DFT results

When Ni substituting for Ti in rutile titanium dioxide (charge +2, spin 1, about Cs symmetry, nucleus: Ni with 6 O at 1.85 to 1.87 Å, part of the defect, 1.86 Å from the atom with the most spin) is calculated with PBEsol on HSE06 geometries (remark: transition-metal guests' couplings missed their lab check; a lower, rearranged state exists; the ground state is unsure; not a gapped ground state in this method; the orbital term is left out, and may be large), the dipolar hyperfine parameter T for ⁶¹Ni (A$_{∥}$ = A$_{iso}$ + 2T) is -4.87 MHz.